Computed values

HfTiRuN$_{3}$ [P3m1, trigonal]; r²SCAN; average DOS within approximately ±0.2 eV of the Fermi level 0.381 states/eV per atom
ordered W$_{0.75}$Mo$_{0.25}$ [P2/m, monoclinic], uniaxially strained by +0.75% along [100]; GGA-PBEsol; average DOS within approximately ±0.2 eV of the Fermi level 0.492 states/eV per atom; uniaxial stress σ (positive in tension) 2.731 GPa
ordered PtSi$_{0.5}$Ge$_{0.5}$ [Pmc2$_{1}$, orthorhombic], +1.5% [100] uniaxial strain, lateral dimensions fixed; GGA-PBEsol; average DOS within approximately ±0.2 eV of the Fermi level 0.236 states/eV per atom
Li$_{2}$TaTe$_{2}$ [P$\bar{4}$m2, tetragonal], lattice fixed to that of Li$_{2}$VTe$_{2}$; WC; average DOS within approximately ±0.2 eV of the Fermi level 1.225 states/eV per atom
Mn$_{2}$FeCo [Immm, orthorhombic], +2.4% equibiaxial strain in (001); GGA-PBEsol (remark: doubtful); average DOS within approximately ±0.2 eV of the Fermi level 1.332 states/eV per atom; average electron speed at the Fermi level 2.309 10⁵ m/s; largest atomic spin magnetic moment 2.124 μB; E$_{strain}$ 15.14 meV/atom
Hf$_{4}$PtSi$_{3}$ [Pm, monoclinic], (001) plane strained biaxially by +4.5%, remaining dimensions unchanged; GGA-PBE; average DOS within approximately ±0.2 eV of the Fermi level 0.624 states/eV per atom; E$_{strain}$ 71.79 meV/atom; average in-plane normal stress (+ tensile, − compressive) 12.86 GPa
Pt$_{2}$CoNi [I$\bar{4}$m2, tetragonal]; GGA-PBEsol; average DOS within approximately ±0.2 eV of the Fermi level 1.210 states/eV per atom; average electron speed at the Fermi level 2.852 10⁵ m/s; spin polarisation near the Fermi level -52.37 %; largest atomic spin magnetic moment 1.826 μB; intraband plasma frequency ω$_{p}$ (isotropic average) 5.330 eV; unscreened plasma energy in the basal plane 5.526 eV
PbCdSeTe [Amm2, orthorhombic]; PBE+D3(BJ); average DOS within approximately ±0.2 eV of the Fermi level 0.125 states/eV per atom
Zr2RhGa [Pmmm]; GGA-PBE; average DOS within approximately ±0.2 eV of the Fermi level 0.885 states/eV per atom; average electron speed at the Fermi level 3.661 10⁵ m/s
FeCo2NiB4 [Pm]; revPBE; average DOS within approximately ±0.2 eV of the Fermi level 0.311 states/eV per atom; spin polarisation near the Fermi level -26.37 %; largest atomic spin magnetic moment 0.593 μB
bcc gold; r²SCAN; average DOS within approximately ±0.2 eV of the Fermi level 0.276 states/eV per atom; average electron speed at the Fermi level 14.55 10⁵ m/s
LaScIr$_{4}$ [F$\bar{4}$3m, cubic]; GGA-PBEsol; average DOS within approximately ±0.2 eV of the Fermi level 0.623 states/eV per atom
Pt$_{2}$NiCuAl$_{5}$ [P3m1, trigonal], P = 3 GPa; GGA-PBEsol; average DOS within approximately ±0.2 eV of the Fermi level 0.486 states/eV per atom
Al$_{2}$NiAg [R3m, rhombohedral], lattice fixed to that of Co$_{2}$NiAg; r²SCAN; average DOS within approximately ±0.2 eV of the Fermi level 0.355 states/eV per atom; average electron speed at the Fermi level 6.289 10⁵ m/s
C15 TaV$_{2}$ [Fd$\bar{3}$m, cubic], +3.6% equibiaxial strain in (001); PW91; average DOS within approximately ±0.2 eV of the Fermi level 1.209 states/eV per atom; E$_{strain}$ 25.31 meV/atom; average in-plane normal stress (+ tensile, − compressive) 7.653 GPa
phi-AgIn$_{2}$ [I4/mcm, tetragonal], +1.2% equibiaxial strain in (100); GGA-PBEsol; average DOS within approximately ±0.2 eV of the Fermi level 0.392 states/eV per atom; average in-plane normal stress (+ tensile, − compressive) 1.196 GPa
VTa2NbC4 [Pmm2], -0.75% uniaxial strain along [100]; DFT-LDA (remark: doubtful: the average over energy may be far from the value at the Fermi level itself, and can even change the other way); average DOS within approximately ±0.2 eV of the Fermi level 0.395 states/eV per atom
MnFeNi [P3m1, trigonal], uniaxially strained by -1.5% along [0001]; optB88-vdW; average DOS within approximately ±0.2 eV of the Fermi level 1.351 states/eV per atom; average electron speed at the Fermi level 2.698 10⁵ m/s; E$_{strain}$ 3.302 meV/atom; uniaxial stress σ (positive in tension) -6.736 GPa
VNbC2 [P-6m2], -1.5% biaxial strain in the (0001) plane; AM05; average DOS within approximately ±0.2 eV of the Fermi level 0.900 states/eV per atom; average electron speed at the Fermi level 2.774 10⁵ m/s; spin polarisation near the Fermi level -1.15 %; largest atomic spin magnetic moment 0.302 μB
Cu3Ti-type Cu$_{3}$Sn; GGA-PBE; average DOS within approximately ±0.2 eV of the Fermi level 0.269 states/eV per atom
ordered Si$_{0.5}$Ge$_{0.25}$Sn$_{0.25}$ [R3m, rhombohedral]; revTPSS; average DOS within approximately ±0.2 eV of the Fermi level 0.061 states/eV per atom
Ni2Ge [P63/mmc], at 15 GPa; rVV10; average DOS within approximately ±0.2 eV of the Fermi level 0.559 states/eV per atom
NiAs-type PtSn; DFT-LDA; average DOS within approximately ±0.2 eV of the Fermi level 0.357 states/eV per atom; average electron speed at the Fermi level 9.814 10⁵ m/s
GaBNP [P3m1, trigonal]; r2SCAN+rVV10; average DOS within approximately ±0.2 eV of the Fermi level 0.143 states/eV per atom; average electron speed at the Fermi level 11.97 10⁵ m/s
La2MnAlO6 [P4/mmm], at 10 GPa; GGA-PBEsol; average DOS within approximately ±0.2 eV of the Fermi level 0.239 states/eV per atom; spin polarisation near the Fermi level -54.95 %
CoNi3Si4 [R3]; MS2; average DOS within approximately ±0.2 eV of the Fermi level 0.280 states/eV per atom
CaY [Pm$\bar{3}$m, cubic], uniaxially strained by -3% along [110]; GGA-PBEsol; average DOS within approximately ±0.2 eV of the Fermi level 1.713 states/eV per atom; average electron speed at the Fermi level 2.309 10⁵ m/s
delta-niobium mononitride, lattice fixed to that of ZrN; r2SCAN+rVV10; average DOS within approximately ±0.2 eV of the Fermi level 0.529 states/eV per atom; average electron speed at the Fermi level 7.686 10⁵ m/s
Ta2WMoC4 [Amm2]; GGA-PBE; average DOS within approximately ±0.2 eV of the Fermi level 0.617 states/eV per atom
chromium metal [Im$\bar{3}$m, cubic]; WC; average DOS within approximately ±0.2 eV of the Fermi level 0.674 states/eV per atom; average electron speed at the Fermi level 5.453 10⁵ m/s
CuTiO$_{2}$ [R3m, rhombohedral]; DFT-LDA; average DOS within approximately ±0.2 eV of the Fermi level 0.502 states/eV per atom; average electron speed at the Fermi level 3.026 10⁵ m/s
MnCuTe2 [P-3m1], +3% shear strain between [11-20] and [0001]; GGA-PBE; average DOS within approximately ±0.2 eV of the Fermi level 0.461 states/eV per atom; average electron speed at the Fermi level 4.906 10⁵ m/s; spin polarisation near the Fermi level 28.90 %; largest atomic spin magnetic moment 3.843 μB; E$_{strain}$ 0.955 meV/atom; shearing stress 0.454 GPa